Computed values

ωB97M-V/SMD//B3LYP-D4 run on aqueous Ti-O scission with HCl as the etching species (Ti(OH)₂F-OTi(OH)₃ cluster for TiO₂), 1 M pre-complexed etchant, +3 explicit H2O, new metal-ligand bond forms first (remark: this method missed its lab check; includes the metal's uptake of water; the metal may hold too few waters; forms with a further bridge, which can be much lower, were left out) finished: electronic energy of the product complex relative to the separated reactants = -69.9 kJ/mol
ωB97M-V/SMD//B3LYP-D4 run on the aqueous cleavage of the Si-O bond of Si(OH)3-OGa(OH)2(H2O) (a cluster model of a silicate of Ga) by HF2⁻, 3 further explicit waters, etchant at 1 mol/L, associative path (remark: this method missed its lab check; includes the metal's uptake of water; the metal may hold too few waters; forms with a further bridge, which can be much lower, were left out) finished: electronic energy of the product complex relative to the separated reactants = -94.7 kJ/mol
ωB97M-V/SMD//B3LYP-D4 run on the aqueous cleavage of the Si-O bond of Si(OH)3-OSiH3 (a cluster model of SiO2) by H3PO4 with H3O⁺, 3 further explicit waters, etchant at 1 mol/L, its parts already together, associative path (remark: this method missed its lab check) finished: electronic energy of the product complex relative to the separated reactants = -30.5 kJ/mol
ωB97M-V/SMD//B3LYP-D4 run on aqueous-phase scission of the boron–nitrogen bond in B(OH)₂-NHSiH₃ (a molecular model for SiBN) by the HF₂⁻ ion, associative pathway, 3 additional explicit waters, etchant concentration 1 mol/L (remark: this method missed its lab check) finished: electronic energy of the product complex relative to the separated reactants = -50.7 kJ/mol
ωB97M-V/SMD//B3LYP-D4 run on silicon nitride wet-etch step in which water, aided by H₃PO₄, cleaves the Si–N bond of Si(NH₂)₂-NH in the ring cluster model Si(NH₂)₂NH(SiH₂NH) in aqueous solution, associative pathway, 3 additional explicit waters, etchant concentration 1 mol/L (remark: this method missed its lab check) finished: electronic energy of the product complex relative to the separated reactants = -239.7 kJ/mol
ωB97M-V/SMD//B3LYP-D4 run on Si(SiH₃)₂(OH)-SiH₃ + 2 HF (aqueous Si–Si cleavage, Si cluster model), 3 more waters included explicitly, 1 mol dm⁻³ etchant with its components already associated, proceeds associatively (remark: this method missed its lab check) finished: electronic energy of the product complex relative to the separated reactants = -132.9 kJ/mol
ωB97M-V/SMD//B3LYP-D4 run on cleavage of the SiHF-Si backbond by F⁻ in water on an edge of the H-capped Si10 cage model of Si(100), associative pathway, 3 additional explicit waters, etchant concentration 1 mol/L (remark: this method missed its lab check) finished: electronic energy of the product complex relative to the separated reactants = -154.5 kJ/mol
ωB97M-V/SMD//B3LYP-D4 run on F⁻-induced scission of the Ti–O bond of Ti(OH)₃-OSi(OH)₃ (a model cluster for Ti silicate) in water, 3 added explicit waters, c(etchant) = 1 mol/L, via initial addition of the new group to the metal (remark: this method missed its lab check; includes the metal's uptake of water; the metal may hold too few waters; forms with a further bridge, which can be much lower, were left out) finished: electronic energy of the product complex relative to the separated reactants = -90.4 kJ/mol
ωB97M-V/SMD//B3LYP-D4 run on the aqueous cleavage of the Si-N bond of Si(OH)3-NH2 (a cluster model of silicon nitride) by acid hydrolysis with H3O⁺, 3 further explicit waters, etchant at 1 mol/L, associative path (remark: this method missed its lab check) finished: electronic energy of the product complex relative to the separated reactants = -145.3 kJ/mol
ωB97M-V/SMD//B3LYP-D4 run on aqueous cleavage of the Si-N bond of Si(OH)3-NHSiH3 (a cluster model of silicon nitride) by water (helped by acetic acid), associative pathway, 3 additional explicit waters, etchant concentration 1 mol/L (remark: this method missed its lab check) finished: electronic energy of the product complex relative to the separated reactants = -86.7 kJ/mol
ωB97M-V/SMD//B3LYP-D4 run on hydrolytic scission of the Si–O linkage of Si(NH₂)₃-OSiH₃, a molecular model of silicon oxynitride, facilitated by H₃PO₄ in aqueous medium, associative pathway, 3 additional explicit waters, etchant concentration 1 mol/L (remark: this method missed its lab check) finished: electronic energy of the product complex relative to the separated reactants = -129.8 kJ/mol
ωB97M-V/SMD//B3LYP-D4 run on the aqueous cleavage of the Si-Si bond of SiH(OH)2-SiH3 (a cluster model of silicon) by HF2⁻, 3 further explicit waters, etchant at 1 mol/L, associative path (remark: this method missed its lab check) finished: electronic energy of the product complex relative to the separated reactants = -172.9 kJ/mol